First-principles data

- K3SbS3 [R3c]: r2SCAN+D4 (remark: doubtful: it includes the strain energy of another functional's geometry) formation energy -1.17 eV atom⁻¹